DFT results

crystal  system  functional  remark  quadrupole coupling C_Q of ⁷¹Ga [MHz]
amorphous 1:2:1 indium-gallium-zinc oxide  Ga atom (bonded to 4 O; 3.49 Å from the defect) at an O vacancy holding two H (charge +2; as one H on metal and a hydroxyl; the missing O was bonded to 2 In, 1 Ga and 1 Zn; nearest metals Zn at 2.0 Å, Ga at 2.1 Å, In at 2.5 Å, In at 2.9 Å and Ga at 3.2 Å)  HSE06 on r²SCAN geometries  such values missed their lab check; a learned potential made the glass  13.5